First-principles data

LDA predicts that WVSe2Te2 (P3m1) (remark: doubtful: it includes the strain energy of another functional's geometry) has an enthalpy of formation of -0.41 eV/atom.
PBE+D2 gives copper niobium oxide (CuNbO3) (R-3c) (remark: doubtful: it includes the strain energy of another functional's geometry) an enthalpy of formation of -1.96 eV/atom.
SCAN predicts that hafnium titanium silicide (Hf3Ti5Si8) (Pm) (remark: doubtful: it includes the strain energy of another functional's geometry) has an enthalpy of formation of -0.77 eV/atom.
PBE predicts that copper indium oxide (P4mm) has an enthalpy of formation of -0.67 eV/atom.